Calculated properties

| Compound | Case | Theory | Remark | Log10 of the desorption rate constant in s⁻¹ (200 °C) | Log10 of the desorption rate constant in s⁻¹ (300 °C) | Log10 of the desorption rate constant in s⁻¹ (400 °C) |
|---|---|---|---|---|---|---|
| Mo(N(CH3)2)4 adsorbed on Mo(110) | - | detailed balance with unit sticking on r²SCAN+rVV10//rev-vdW-DF2 | the same calculation in rev-vdW-DF2 missed its lab check on binding energies; some starts fell apart, so it may be short-lived | -24.6 | -16.5 | -10.9 |
| SiH3OC(CH3)(CHC(CH3)(O)) adsorbed on Ru/Si-terminated CsCl-type RuSi(110) | - | detailed balance with unit sticking on r²SCAN+rVV10//rev-vdW-DF2 | the same calculation in rev-vdW-DF2 missed its lab check on binding energies; a lower, chelated state may have been missed | -5.0 | -0.5 | 2.6 |
| CH3CH(CH3)NCHCH3* on Al-terminated θ-CuAl2(001) | - | detailed balance with unit sticking on optB88-vdW//rev-vdW-DF2 | the same calculation in rev-vdW-DF2 missed its lab check on binding energies | -4.5 | -0.4 | 2.4 |
| SiH3Cl adsorbed on Si-terminated t-MoSi2(112) | - | detailed balance with unit sticking on r²SCAN+rVV10//rev-vdW-DF2 | the same calculation in rev-vdW-DF2 missed its lab check on binding energies | 11.8 | 12.2 | 12.5 |
| CH3CN adsorbed on Ni/Si-terminated NiSi(010) (axes b < a < c) | - | detailed balance with unit sticking on rev-vdW-DF2 | this method missed its lab check on binding energies | -0.9 | 2.1 | 4.3 |
| AlH2(EtCp) adsorbed on Al/Ir-terminated IrAl(110) | - | detailed balance with unit sticking on rev-vdW-DF2 | this method missed its lab check on binding energies; a bond is so stretched that an adsorbate may be little more than its pieces; a pose with a barely broken bond is lower; some starts fell apart, so it may be short-lived | -17.1 | -11.0 | -6.7 |
| N2 adsorbed on Rh(211) | - | detailed balance with unit sticking on r²SCAN+rVV10//rev-vdW-DF2 | the same calculation in rev-vdW-DF2 missed its lab check on binding energies; the slab's lower magnetic state isn't used | 5.6 | 7.2 | 8.3 |
| cod adsorbed on Si-terminated IrSi(011) (axes b < a < c) | cod: 1,5-cyclooctadiene | detailed balance with unit sticking on optB88-vdW//rev-vdW-DF2 | the same calculation in rev-vdW-DF2 missed its lab check on binding energies | 2.5 | 5.5 | 7.6 |
| PF3 adsorbed on the Ru(0001) surface | - | detailed balance with unit sticking on optB88-vdW//rev-vdW-DF2 | the same calculation in rev-vdW-DF2 missed its lab check on binding energies | -1.7 | 1.5 | 3.6 |
| cyclic adsorbate cyclo[C(CHCH3)CHCHCHCH] on an Ir(211) slab | - | detailed balance with unit sticking on optB88-vdW//rev-vdW-DF2 | the same calculation in rev-vdW-DF2 missed its lab check on binding energies | -20.6 | -13.6 | -8.8 |
| Al(N,N'-dimethylacetamidinate)(CH3)2 fragment on Al/Sc-terminated Al3Sc(111) | Me-amd: N,N'-dimethylacetamidinate | detailed balance with unit sticking on rev-vdW-DF2 | this method missed its lab check on binding energies | 7.6 | 9.9 | 11.5 |
| CH2CHNH2 on Al/Ni-terminated NiAl(110) | - | detailed balance with unit sticking on rev-vdW-DF2 | this method missed its lab check on binding energies | 9.4 | 10.8 | 11.8 |
| CH3NCCH2 adsorbed on Si-terminated NiSi2(111) | - | detailed balance with unit sticking on r²SCAN+rVV10//rev-vdW-DF2 | the same calculation in rev-vdW-DF2 missed its lab check on binding energies | -5.6 | -1.3 | 1.6 |
| ring-closed CH(SiCl3)CHCHCHCH adsorbed on the silicon-terminated (10-12) face of NbSi2 | - | detailed balance with unit sticking on rev-vdW-DF2 | this method missed its lab check on binding energies | 5.0 | 7.5 | 9.2 |
| SiBr3I adspecies on the Si termination of Mo3Si(110) | - | detailed balance with unit sticking on r²SCAN+rVV10//rev-vdW-DF2 | the same calculation in rev-vdW-DF2 missed its lab check on binding energies | 8.4 | 9.8 | 10.8 |
| TaBr3 adsorbed on Al-terminated Al3Ta(110) | - | detailed balance with unit sticking on rev-vdW-DF2 | this method missed its lab check on binding energies | -25.6 | -18.0 | -12.6 |
| adsorbed CH3Br on ε-TaN(10-11) (N termination) | - | detailed balance with unit sticking on optB88-vdW//rev-vdW-DF2 | the same calculation in rev-vdW-DF2 missed its lab check on binding energies | 1.6 | 3.9 | 5.5 |
| H2O/β-Mo2N(001) (mixed Mo/N termination) | - | detailed balance with unit sticking on rev-vdW-DF2 | this method missed its lab check on binding energies | 7.2 | 8.6 | 9.5 |
| SiBr2 on the silicon-terminated (021) surface of C49-phase TiSi2 (lattice parameters a < c < b) | - | detailed balance with unit sticking on optB88-vdW//rev-vdW-DF2 | the same calculation in rev-vdW-DF2 missed its lab check on binding energies; some starts fell apart, so it may be short-lived | -4.6 | -0.9 | 1.7 |
| SiCl3CH3 adspecies on the Si termination of CoSi2(111) | - | detailed balance with unit sticking on r²SCAN+rVV10//rev-vdW-DF2 | the same calculation in rev-vdW-DF2 missed its lab check on binding energies | 12.2 | 12.8 | 13.1 |